First-principles data

| formula | space group | system | theory | remark | γ_surf [J/m2] |
|---|---|---|---|---|---|
| Li2SnN2 | P-3m1 | (10-11) surface, 10.1 Å film | PET-OMAD-S (machine-learned potential) | - | 0.80 |
| akimotoite (MgSiO3) | R-3 | (0001) slab, 13.7 Å thick layer | PBEsol+D3 | doubtful: it includes the strain energy of another functional's geometry | 1.71 |